DFT results

## Zr5In2Si2 (space group Cmce)
DFT-r2SCAN results
average atomic basin volume of zirconium from Bader analysis: 16.6 Å3
average atomic basin volume of indium from Bader analysis: 30.0 Å3
average atomic basin volume of silicon from Bader analysis: 22.4 Å3

## C18H16N4Pt (space group C2/c)
r2SCAN+rVV10 results
average atomic basin volume of nitrogen from Bader analysis: 17.9 Å3
average atomic basin volume of hydrogen from Bader analysis: 6.3 Å3
average atomic basin volume of platinum from Bader analysis: 16.5 Å3
average atomic basin volume of carbon from Bader analysis: 10.0 Å3

## NpY2Cs2S6 (space group C2/m)
r2SCAN+rVV10 results
average atomic basin volume of cesium from Bader analysis: 37.3 Å3
average atomic basin volume of yttrium from Bader analysis: 14.6 Å3
average atomic basin volume of neptunium from Bader analysis: 19.1 Å3
average atomic basin volume of sulfur from Bader analysis: 33.5 Å3

## C10H8Br4Cu2S8 (space group P21/c)
r2SCAN+rVV10 results
average atomic basin volume of copper from Bader analysis: 13.8 Å3
average atomic basin volume of carbon from Bader analysis: 9.6 Å3
average atomic basin volume of hydrogen from Bader analysis: 6.0 Å3
average atomic basin volume of sulfur from Bader analysis: 21.9 Å3
average atomic basin volume of bromine from Bader analysis: 38.2 Å3

## Hf3PuCe2N6 (space group C2/m)
DFT-r2SCAN results
average atomic basin volume of cerium from Bader analysis: 17.6 Å3
average atomic basin volume of plutonium from Bader analysis: 18.2 Å3
average atomic basin volume of hafnium from Bader analysis: 10.9 Å3
average atomic basin volume of nitrogen from Bader analysis: 12.6 Å3

## silver bismuth selenide (space group I41/amd)
r2SCAN+rVV10 results
average atomic basin volume of silver from Bader analysis: 20.1 Å3
average atomic basin volume of bismuth from Bader analysis: 23.1 Å3
average atomic basin volume of selenium from Bader analysis: 27.5 Å3

## ScNiAl2 (space group Cmcm)
DFT-r2SCAN results
average atomic basin volume of scandium from Bader analysis: 11.5 Å3
average atomic basin volume of nickel from Bader analysis: 26.9 Å3
average atomic basin volume of aluminum from Bader analysis: 12.3 Å3

## Sn2PbCl6 (space group P21/c)
r2SCAN+rVV10 results
average atomic basin volume of lead from Bader analysis: 25.4 Å3
average atomic basin volume of tin from Bader analysis: 23.2 Å3
average atomic basin volume of chlorine from Bader analysis: 28.7 Å3

## PdAg3Br7 (space group Cm)
r2SCAN+rVV10 results
average atomic basin volume of silver from Bader analysis: 21.9 Å3
average atomic basin volume of palladium from Bader analysis: 14.4 Å3
average atomic basin volume of bromine from Bader analysis: 31.5 Å3

## CrLaO4F (space group C2/m)
DFT-r2SCAN results
average atomic basin volume of lanthanum from Bader analysis: 18.1 Å3
average atomic basin volume of chromium from Bader analysis: 7.3 Å3
average atomic basin volume of oxygen from Bader analysis: 17.3 Å3
average atomic basin volume of fluorine from Bader analysis: 17.2 Å3

## InAuTm (space group P-62m)
DFT-r2SCAN results
average atomic basin volume of thulium from Bader analysis: 16.1 Å3
average atomic basin volume of gold from Bader analysis: 27.7 Å3
average atomic basin volume of indium from Bader analysis: 22.1 Å3

## C7H8N2O4 (space group P-1)
r2SCAN+rVV10 results
average atomic basin volume of carbon from Bader analysis: 9.0 Å3
average atomic basin volume of hydrogen from Bader analysis: 4.2 Å3
average atomic basin volume of oxygen from Bader analysis: 17.2 Å3
average atomic basin volume of nitrogen from Bader analysis: 14.5 Å3

## SnCu7 (space group Fm-3m)
DFT-r2SCAN results
average atomic basin volume of copper from Bader analysis: 12.3 Å3
average atomic basin volume of tin from Bader analysis: 16.2 Å3

## Au4Ga3Sn (space group Pmm2)
DFT-r2SCAN results
average atomic basin volume of gold from Bader analysis: 22.3 Å3
average atomic basin volume of gallium from Bader analysis: 14.7 Å3
average atomic basin volume of tin from Bader analysis: 18.8 Å3

## In3PtZr12 (space group P4/mmm)
DFT-r2SCAN results
average atomic basin volume of zirconium from Bader analysis: 19.4 Å3
average atomic basin volume of platinum from Bader analysis: 30.1 Å3
average atomic basin volume of indium from Bader analysis: 28.4 Å3

## CdB12H12 (space group Cc)
r2SCAN+rVV10 results
average atomic basin volume of cadmium from Bader analysis: 16.2 Å3
average atomic basin volume of boron from Bader analysis: 6.5 Å3
average atomic basin volume of hydrogen from Bader analysis: 9.9 Å3

## EuLaBr4 (space group C2/c)
r2SCAN+rVV10 results
average atomic basin volume of lanthanum from Bader analysis: 22.8 Å3
average atomic basin volume of europium from Bader analysis: 21.0 Å3
average atomic basin volume of bromine from Bader analysis: 35.2 Å3

## AlCrV2O6 (space group R3)
r2SCAN+U results
average atomic basin volume of aluminum from Bader analysis: 3.2 Å3
average atomic basin volume of chromium from Bader analysis: 7.7 Å3
average atomic basin volume of vanadium from Bader analysis: 7.9 Å3
average atomic basin volume of oxygen from Bader analysis: 11.6 Å3

## Ba2B10O17 (space group P-1)
DFT-r2SCAN results
average atomic basin volume of barium from Bader analysis: 24.5 Å3
average atomic basin volume of boron from Bader analysis: 1.4 Å3
average atomic basin volume of oxygen from Bader analysis: 14.7 Å3

## BeK3H5 (space group I4/mcm)
DFT-r2SCAN results
average atomic basin volume of potassium from Bader analysis: 21.6 Å3
average atomic basin volume of beryllium from Bader analysis: 2.3 Å3
average atomic basin volume of hydrogen from Bader analysis: 15.1 Å3

## Zn3Ag4Zr2 (space group Fmmm)
DFT-r2SCAN results
average atomic basin volume of zirconium from Bader analysis: 15.4 Å3
average atomic basin volume of silver from Bader analysis: 19.3 Å3
average atomic basin volume of zinc from Bader analysis: 14.7 Å3

## MgZr(PO4)2·4H2O (space group P-1)
DFT-r2SCAN results
average atomic basin volume of magnesium from Bader analysis: 4.6 Å3
average atomic basin volume of zirconium from Bader analysis: 10.0 Å3
average atomic basin volume of hydrogen from Bader analysis: 1.9 Å3
average atomic basin volume of phosphorus from Bader analysis: 2.8 Å3
average atomic basin volume of oxygen from Bader analysis: 16.5 Å3

## NpSrF6 (space group Fm-3m)
r2SCAN+U results
average atomic basin volume of strontium from Bader analysis: 17.9 Å3
average atomic basin volume of neptunium from Bader analysis: 17.0 Å3
average atomic basin volume of fluorine from Bader analysis: 18.6 Å3

## GaInSr2 (space group P4/mmm)
DFT-r2SCAN results
average atomic basin volume of strontium from Bader analysis: 21.7 Å3
average atomic basin volume of indium from Bader analysis: 43.6 Å3
average atomic basin volume of gallium from Bader analysis: 40.1 Å3

## NaCl-type thulium phosphide
DFT-r2SCAN results
average atomic basin volume of thulium from Bader analysis: 14.8 Å3
average atomic basin volume of phosphorus from Bader analysis: 28.5 Å3

## AcNaO2 (space group I41/amd)
DFT-r2SCAN results
average atomic basin volume of sodium from Bader analysis: 10.0 Å3
average atomic basin volume of actinium from Bader analysis: 23.0 Å3
average atomic basin volume of oxygen from Bader analysis: 20.0 Å3

## Zr3PSe3 (space group P21/m)
DFT-r2SCAN results
average atomic basin volume of zirconium from Bader analysis: 14.0 Å3
average atomic basin volume of phosphorus from Bader analysis: 23.3 Å3
average atomic basin volume of selenium from Bader analysis: 30.3 Å3

## AmFr3F8 (space group I4/mmm)
DFT-r2SCAN results
average atomic basin volume of francium from Bader analysis: 40.3 Å3
average atomic basin volume of americium from Bader analysis: 13.9 Å3
average atomic basin volume of fluorine from Bader analysis: 15.7 Å3

## Rh6YbAs4 (space group P-6m2)
DFT-r2SCAN results
average atomic basin volume of ytterbium from Bader analysis: 14.8 Å3
average atomic basin volume of rhodium from Bader analysis: 15.8 Å3
average atomic basin volume of arsenic from Bader analysis: 15.1 Å3

## AuPd4Mn5 (space group P4/mmm)
DFT-r2SCAN results
average atomic basin volume of manganese from Bader analysis: 11.5 Å3
average atomic basin volume of palladium from Bader analysis: 18.1 Å3
average atomic basin volume of gold from Bader analysis: 20.4 Å3

## KSbBr6 (space group P42/m)
r2SCAN+rVV10 results
average atomic basin volume of potassium from Bader analysis: 20.8 Å3
average atomic basin volume of antimony from Bader analysis: 15.2 Å3
average atomic basin volume of bromine from Bader analysis: 38.5 Å3

## K4Ti2(PO4)F9 (space group P21/c)
DFT-r2SCAN results
average atomic basin volume of potassium from Bader analysis: 19.5 Å3
average atomic basin volume of titanium from Bader analysis: 6.5 Å3
average atomic basin volume of phosphorus from Bader analysis: 2.8 Å3
average atomic basin volume of oxygen from Bader analysis: 16.6 Å3
average atomic basin volume of fluorine from Bader analysis: 15.7 Å3